Crystal	Space group	Functional	E_f [eV/atom]
Na2Rb2TeSe	No. 74	GGA-PBEsol	-0.95